Simulation summary

crystal, symmetry, case, functional, remark, result
Hf adatom on free-standing 1H-TaS2 monolayer with a Ta monovacancy, -, -, r2SCAN+rVV10 on rev-vdW-DF2 geometries, "this method missed its lab check; noisy, as this method makes the sheet falsely magnetic", "binding energy (at its deepest site, against the free atom, positive if bound) 13.29 eV; energy relative to the free atom (at the transition state for passing through) -9.16 eV; energy relative to an adatom on the pristine sheet (at its deepest site) -6.26 eV; energy relative to an adatom on the pristine sheet (at the transition state for passing through) -2.14 eV"
one Mo atom on free-standing monolayer 1T-TiS2 with one S vacancy in the upper face, -, -, rev-vdW-DF2 on r2SCAN+rVV10 geometries, the same calculation in r2SCAN+rVV10 missed its lab check, "binding energy (at its deepest site, against the free atom, positive if bound) 4.95 eV; energy relative to the free atom (at the transition state for passing through) -3.40 eV; energy relative to an adatom on the pristine sheet (at its deepest site) 0.06 eV; energy relative to an adatom on the pristine sheet (at the transition state for passing through) 1.60 eV"
AlRu, Pm-3m, "O_i–O_i defect pair, CsCl type structure, 108-site supercell, 2.38 Å apart, sharing 1 host neighbour, each O beside 2 Al and 2 Ru", RPBE on rescaled r2SCAN geometries, "not checked against measurements; the interaction reaches far, so further shells and periodic images may matter", binding energy (positive if they attract) -0.211 eV
single Cd atom on suspended graphene with a hexavacancy (one C6 ring missing) whose 6 rim atoms are each saturated with one H, -, -, rev-vdW-DF2 on r2SCAN+rVV10 geometries, the same calculation in r2SCAN+rVV10 missed its lab check, "binding energy (at its deepest site, against the free atom, positive if bound) 0.16 eV; energy relative to the free atom (at the transition state for passing through) 2.40 eV; energy relative to an adatom on the pristine sheet (at its deepest site) -0.02 eV; energy relative to an adatom on the pristine sheet (at the transition state for passing through) 2.54 eV"
"single Ag atom on S-deficient freestanding monolayer 1H-WS2, one S atom removed from the top surface", -, -, rev-vdW-DF2 on r2SCAN+rVV10 geometries, the same calculation in r2SCAN+rVV10 missed its lab check, "binding energy (at its deepest site, against the free atom, positive if bound) 1.99 eV; energy relative to the free atom (at the transition state for passing through) 4.85 eV; energy relative to an adatom on the pristine sheet (at its deepest site) -1.41 eV; energy relative to an adatom on the pristine sheet (at the transition state for passing through) 5.42 eV"
one Ir adatom on free-standing monolayer 1T-PtSe2 with one Pt vacancy, -, -, rev-vdW-DF2 on r2SCAN+rVV10 geometries, the same calculation in r2SCAN+rVV10 missed its lab check; a much deeper state that heals the lattice may be missing; a lower state that displaces an atom of the sheet isn't counted, "binding energy (at its deepest site, against the free atom, positive if bound) 7.39 eV; energy relative to an adatom on the pristine sheet (at its deepest site) -3.26 eV"
"Ni adatom on free-standing 1H-WSe2 monolayer with a WSe_6 vacancy, one W removed with all six nearest Se", -, -, r2SCAN+rVV10, this method missed its lab check; the empty opening is metastable, "binding energy (at its deepest site, against the free atom, positive if bound) 5.08 eV; energy relative to bulk Ni (at its deepest site) -0.23 eV; energy relative to an adatom on the pristine sheet (at its deepest site) -2.48 eV"
"single K atom on Se-deficient freestanding monolayer 1H-WSe2, one Se atom removed from the top surface", -, -, RPBE on r2SCAN+rVV10 geometries, the same calculation in r2SCAN+rVV10 missed its lab check, "binding energy (at its deepest site, against the free atom, positive if bound) 1.66 eV; energy relative to the free atom (at the transition state for passing through) 7.01 eV; energy relative to an adatom on the pristine sheet (at its deepest site) -1.20 eV; energy relative to an adatom on the pristine sheet (at the transition state for passing through) 7.47 eV"
one Hf atom on free-standing monolayer h-BN with a single N vacancy, -, -, RPBE on r2SCAN+rVV10 geometries, the same calculation in r2SCAN+rVV10 missed its lab check; a lower state that displaces an atom of the sheet isn't counted, "binding energy (at its deepest site, against the free atom, positive if bound) 3.14 eV; energy relative to an adatom on the pristine sheet (at its deepest site) -3.02 eV"
"one Mo atom on free-standing monolayer 1T-HfSe2 with two Se vacancies, one in each face and as close as they can be", -, -, HSE06+rVV10 on r2SCAN+rVV10 geometries, the same calculation in r2SCAN+rVV10 missed its lab check; includes a lasting relaxation of the sheet; the empty opening is metastable, "binding energy (at its deepest site, against the free atom, positive if bound) 3.68 eV; energy relative to an adatom on the pristine sheet (at its deepest site) -0.93 eV"
Mo, Im-3m, "interstitial H paired with Ti substituting for Mo, 108-site supercell, pair separation 2.81 Å, 2 common host neighbors, H coordinated by 4 Mo", PBEsol on rescaled r2SCAN geometries, not checked against measurements, binding energy (positive if they attract) 0.091 eV
one Ta atom on free-standing monolayer 1H-WSe2 with a vacancy of one W and three of its Se neighbours (cut from the upper face), -, -, RPBE on r2SCAN+rVV10 geometries, the same calculation in r2SCAN+rVV10 missed its lab check, "binding energy (at its deepest site, against the free atom, positive if bound) 8.82 eV; energy relative to the free atom (at the transition state for passing through) -8.08 eV; energy relative to an adatom on the pristine sheet (at its deepest site) -7.63 eV; energy relative to an adatom on the pristine sheet (at the transition state for passing through) -6.89 eV"
one Re atom on free-standing pristine monolayer 1H-NbS2, -, -, RPBE on rev-vdW-DF2 geometries, the same calculation in r2SCAN+rVV10 missed its lab check; a second code binds it more weakly, "binding energy (at its deepest site, against the free atom, positive if bound) 5.61 eV; energy relative to the free atom (at the transition state for passing through) -2.86 eV"
K adatom on free-standing 1H-MoSe2 monolayer with a Mo monovacancy, -, -, r2SCAN+rVV10, this method missed its lab check, "binding energy (at its deepest site, against the free atom, positive if bound) 3.00 eV; energy relative to the free atom (at the transition state for passing through) -0.50 eV; energy relative to bulk K (at its deepest site) -2.08 eV; energy relative to bulk K (at the transition state for passing through) 0.42 eV; energy relative to an adatom on the pristine sheet (at its deepest site) -1.38 eV; energy relative to an adatom on the pristine sheet (at the transition state for passing through) 1.12 eV"
Cu, Fm-3m, "H-O interstitial pair, supercell with 108 lattice sites", PBEsol on rescaled r2SCAN geometries, not checked against measurements, "binding energy (of the most stable configuration found, positive if they attract) 0.027 eV"
"Ag adatom on freestanding perfect graphene, biaxially stretched by 6%", -, -, rev-vdW-DF2 on r2SCAN+rVV10 geometries, the same calculation in r2SCAN+rVV10 missed its lab check, "binding energy (at its deepest site, against the free atom, positive if bound) 0.23 eV; energy relative to the free atom (at the transition state for passing through) 8.20 eV"